First-principles data

Formula  Space group  Case  Method  Surface energy γ [J/m^2]
Os2TiAl  P4/mmm  (101) surface  r²SCAN  2.99